Computed values

## hexagonal K₆InTe₄Cl (P6₃mc, no. 186)
r2SCAN + spin-orbit coupling results
SOC-corrected r2SCAN band gap: 2.39 eV

## Na2LiY3Se6 (C2/m)
r2SCAN + spin-orbit coupling results
energy separation between the VBM and the split-off band: 0.42 eV
valence-band spin splitting Δ_v: 0.00 meV
linear-in-k valence-band spin-splitting parameter: 0.00 eV Å
energy separation of the spin-split conduction bands: 0.00 meV
SOC-induced spin-splitting parameter α (conduction band): 0.00 eV Å

## cubic Zr₂FeCu (Fm3̄m, no. 225)
r²SCAN results
absorptive part of the interband relative permittivity at 3 eV: 15
absorptive part of the interband relative permittivity at 5 eV: 8.4

## triclinic NiRhSe₆ (P1̄, no. 2)
HSE06 results
theoretical minimum vertical gap between the valence and conduction bands: 1.14 eV